Computed values

crystal & space group & system & functional & remark & result \\
\hline
cobalt silicide (CoSi2) & Fm-3m & fluorite structure, uniaxial compression along [110], other stress components relaxed & DFT-r2SCAN & - & true compressive stress at 0.8% compression 1.66 GPa; true compressive stress at 2% compression 3.94 GPa; true compressive stress at 4% compression 6.73 GPa \\
Ru(0001) with a terrace Cl coverage of 4.0 nm⁻² & - & etch step *RuO + *Cl → RuOCl(g) (the Ru is an adatom, and takes Cl from the terrace), 1.01 nm² slab cell & rev-vdW-DF2//r2SCAN+rVV10 & not checked against measurements; a structure isn't fully relaxed; its electronic state is in doubt; the open-shell product is less sure; the product is barely a minimum & desorption energy of the product molecule 4.81 eV \\